DFT results

crystal; symmetry; theory; result
Mg2AgCd8; P4/mmm; r2SCAN, harmonic; "min. optical phonon freq. at Γ (DFT-r2SCAN, neg. if imag.) 34 cm^-1; r2SCAN maximum zone-center phonon frequency without the nonanalytic correction 189 cm^-1; r2SCAN frequency of the softest cell-doubling mode (imaginary shown as negative) -32 cm^-1; most negative vibrational frequency with the r2SCAN meta-GGA (0 if all frequencies are real) -32 cm^-1; max. phonon freq. (r2SCAN) 201 cm^-1"
Gd5Au2Te; I4/mcm; r2SCAN, harmonic; "min. optical phonon freq. at Γ (DFT-r2SCAN, neg. if imag.) 41 cm^-1; r2SCAN maximum zone-center phonon frequency without the nonanalytic correction 121 cm^-1; r2SCAN frequency of the softest cell-doubling mode (imaginary shown as negative) 29 cm^-1; most negative vibrational frequency with the r2SCAN meta-GGA (0 if all frequencies are real) 0 cm^-1; max. phonon freq. (r2SCAN) 122 cm^-1; average phonon frequency ⟨ω⟩ calculated with r2SCAN 79 cm^-1"